DFT results

formula & space group & system & functional & remark & formation energy [eV/atom] & observed \\
\hline
orthorhombic CoVAs & Pnma, #62 & - & MS0 & doubtful: it includes the strain energy of another functional's geometry & -0.52 & - \\
monoclinic ZrLi₂Na₂S₄ & C2/m, #12 & - & DFT-r2SCAN & - & -1.62 & - \\
Hg2SSe & I-42d & - & DFT-PBEsol & doubtful & -0.19 & - \\
orthorhombic Ga₈P₆AsSb & Amm2, #38 & - & DFT-r2SCAN & - & -0.44 & - \\
SnBiSe & P3m1 & - & DFT (LDA) & doubtful: it includes the strain energy of another functional's geometry & -0.23 & - \\
monoclinic Co₂Y₄Mg₃ & P2/m, #10 & - & PET-OMat-S (machine-learned potential) & - & -0.18 & - \\
orthorhombic GaAlPt₄ & Pmc2₁, #26 & - & DFT-PBEsol & - & -0.63 & - \\
cubic SnInAg & F4̄3m, #216 & - & DFT-HSE06 & doubtful: it includes the strain energy of another functional's geometry & 0.02 & - \\
orthorhombic Pt₂Co & Cmcm, #63 & - & DFT (LDA) & doubtful: it includes the strain energy of another functional's geometry & -0.04 & - \\
tetragonal Li₂KF₃ & I4/mmm, #139 & - & vdW-DF2 & doubtful: it includes the strain energy of another functional's geometry & -3.19 & - \\
cubic BiTi & P2₁3, #198 & - & DFT-PBEsol & - & -0.22 & - \\
Al2B4AsP3Sb2 & Cm & - & DFT (LDA) & doubtful: it includes the strain energy of another functional's geometry & 0.01 & - \\
rhombohedral GST124 & R3̄m, #166 & - & PET-OMat-S (machine-learned potential) & - & 0.01 & formation enthalpy = -79.14 kJ/mol, or -0.1172 eV/atom (layered tetradymite-like, 298 K, silver-saturated, extrapolated from 455-505 K, EMF of galvanic cells) \\
tetragonal SnPdRh₂ & I4/mmm, #139 & - & mBEEF & doubtful: it includes the strain energy of another functional's geometry & -0.33 & - \\
BaCaSnP2 & Cmc21 & - & DFT-r2SCAN & - & -0.99 & - \\
tetragonal Al₃CuRu₂ & P4/nmm, #129 & - & DFT-PBEsol & - & -0.55 & - \\
monoclinic BiSn₂Au₃ & P2₁/m, #11 & - & DFT-HSE06 & doubtful: it includes the strain energy of another functional's geometry & -0.03 & - \\
monoclinic Mo₃Ti₂S₁₀ & Cm, #8 & atomically thin sheet, thickness 1 layer & rVV10 & - & -0.98 & - \\
orthorhombic NiCoFe & Pnma, #62 & - & DFT-r2SCAN & - & 0.00 & - \\
Hf4Nb2Al3C3 & C2/c & - & r2SCAN+SOC & doubtful: it includes the strain energy of another functional's geometry & -0.76 & - \\
hexagonal LuLa₃BeS₇ & P6₃, #173 & - & SOGGA & - & -1.89 & - \\
tetragonal AlMo₂Ti₃ & P4/mmm, #123 & - & DFT-HSE06 & doubtful: it includes the strain energy of another functional's geometry & -0.23 & - \\
Ca2TiSiSe2O12 & C2 & - & MS1 & doubtful: it includes the strain energy of another functional's geometry & -2.09 & - \\
tetragonal Sn₄Cu & P4/nbm, #125 & - & r2SCAN+SOC & - & 0.14 & - \\
rhombohedral Mo₆Ta & R3̄, #148 & - & DFT-r2SCAN & - & -0.06 & - \\
tetragonal RhLaNP & P4/nmm, #129 & - & DFT-HSE06 & doubtful: it includes the strain energy of another functional's geometry & -1.44 & - \\
hexagonal Ga₃PdRh₂Sc₃ & P6̄2m, #189 & - & vdW-DF2 & doubtful: it includes the strain energy of another functional's geometry & -0.74 & - \\
NaZnCdInS4 & Cm & - & MS0 & - & -0.80 & - \\
MgCdZr6 & Cmmm & - & SevenNet-0 (machine-learned potential) & - & 0.00 & - \\
monoclinic AuYSrSe₃ & P2₁/m, #11 & - & r2SCAN+D3(BJ) & - & -1.72 & - \\
monoclinic Al₂Ga₈N₄As₃P₃ & Pm, #6 & - & DFT-HSE06 & doubtful: it includes the strain energy of another functional's geometry & -0.28 & - \\
monoclinic ReMo₂Se₆ & Cm, #8 & - & HSE06+D3(BJ) & doubtful: it includes the strain energy of another functional's geometry & -0.53 & - \\